FrRbNa₂OBr₂ (space group I4mm, No. 107)
functional: PBEsol
remark: doubtful
hole mass (harmonic mean over directions): 1.692 m_e

NaInSnF₆ (space group P312, No. 149)
functional: PBEsol
hole mass (harmonic mean over directions): 1.367 m_e
shear modulus (Hill average): 7.91 GPa
Young's modulus (Hill average): 21.27 GPa
elastic constant C11: 41.99 GPa
elastic constant C12: 26.14 GPa

K2SnCl6 (space group P-3m1)
functional: r2SCAN
remark: doubtful
hole mass (harmonic mean over directions): 1.652 m_e

NaScCu₂Cl₆ (space group R-3, No. 148)
functional: AM05
remark: doubtful
hole mass (harmonic mean over directions): 2.887 m_e

HgTlInSnI₄ (space group Cm, No. 8)
functional: BLYP
remark: doubtful: it relaxed to a cell whose proportions differ from the given one's by over 8%
hole mass (harmonic mean over directions): 2.113 m_e

BaSr₂O₃ (space group P-3m1, No. 164)
functional: HLE16
remark: doubtful
hole mass (harmonic mean over directions): 1.528 m_e

Pb₂AlTaO₆ (space group Pmm2, No. 25)
functional: PBEsol
hole mass (harmonic mean over directions): 0.460 m_e

NaAsCO (space group R-3)
functional: HLE17
hole mass (harmonic mean over directions): 2.540 m_e